formula  space group  system  method  remark  result
PdPtSi  Amm2, no. 38  ε_[100] = -1.5%, uniaxial  PBEsol  -  D(E) averaged from about 0.2 eV below to about 0.2 eV above E_F 0.204 states/eV per atom; E_strain 0.905 meV per atom; axial stress under uniaxial loading (tensile positive) -1.305 GPa
Al4Cu5Ni  P3m1, no. 156  -  PBEsol  -  D(E) averaged from about 0.2 eV below to about 0.2 eV above E_F 0.477 states/eV per atom; spin polarisation in the vicinity of the Fermi level -8.10 %; largest on-site spin moment 0.194 μ_B
Cu3NiCo2  P3m1, no. 156  -  PBEsol  -  D(E) averaged from about 0.2 eV below to about 0.2 eV above E_F 0.922 states/eV per atom; spin polarisation in the vicinity of the Fermi level -62.42 %; largest on-site spin moment 1.623 μ_B; MAE (positive for easy axis) 0.016 meV per atom; MAE density (easy axis if positive) 0.230 MJ/m³; orbital contribution to the magnetic moment of the most magnetic element 0.065 μ_B
PdNi4Ag  F-43m  on the lattice of PdCu4Ag  MS-B86bl  -  D(E) averaged from about 0.2 eV below to about 0.2 eV above E_F 0.800 states/eV per atom; spin polarisation in the vicinity of the Fermi level -55.39 %; largest on-site spin moment 0.646 μ_B
Cu3AsSe4  I-42m, no. 121  +5.4% shear, axes [100] and [001]  AM05  -  D(E) averaged from about 0.2 eV below to about 0.2 eV above E_F 0.421 states/eV per atom; E_strain 5.745 meV per atom; σ_shear 1.503 GPa
NiCo4  Immm, no. 71  -  MS-B86bl  -  D(E) averaged from about 0.2 eV below to about 0.2 eV above E_F 0.865 states/eV per atom; spin polarisation in the vicinity of the Fermi level -68.64 %; largest on-site spin moment 1.846 μ_B
CuPdZr2  P4/mmm, no. 123  ε_[110] = +1%, uniaxial  BEEF-vdW  -  D(E) averaged from about 0.2 eV below to about 0.2 eV above E_F 1.145 states/eV per atom; average Fermi velocity 3.215 10⁵ m/s; E_strain 0.395 meV per atom; axial stress under uniaxial loading (tensile positive) 0.842 GPa
niobium disulfide  R-3m, no. 166  -  GFN1-xTB (tight binding)  -  D(E) averaged from about 0.2 eV below to about 0.2 eV above E_F 1.089 states/eV per atom; average Fermi velocity 1.934 10⁵ m/s; elastic stiffness constant C11 82.22 GPa; elastic stiffness constant C12 15.92 GPa; elastic stiffness constant C13 23.29 GPa; elastic stiffness constant C33 140.8 GPa
GaCo3  Fm-3m, no. 225  -  WC  -  D(E) averaged from about 0.2 eV below to about 0.2 eV above E_F 1.222 states/eV per atom; average Fermi velocity 2.197 10⁵ m/s; spin polarisation in the vicinity of the Fermi level -64.07 %; largest on-site spin moment 1.667 μ_B
Rh2SrO6  P-31m, no. 162  -  r²SCAN  -  D(E) averaged from about 0.2 eV below to about 0.2 eV above E_F 0.486 states/eV per atom; spin polarisation in the vicinity of the Fermi level -91.11 %; largest on-site spin moment 0.919 μ_B
PuGa  R-3m  -  LDA  not the ground state; doubtful: it relaxed to a cell whose proportions differ from the given one's by over 8%  D(E) averaged from about 0.2 eV below to about 0.2 eV above E_F 1.912 states/eV per atom; average Fermi velocity 1.911 10⁵ m/s; spin polarisation in the vicinity of the Fermi level -21.05 %; largest on-site spin moment 0.732 μ_B; total energy with respect to the I4/mmm structure 68.96 meV per atom
Zn3AuTi4  P4/mmm, no. 123  -  HISS+SOC  -  D(E) averaged from about 0.2 eV below to about 0.2 eV above E_F 0.603 states/eV per atom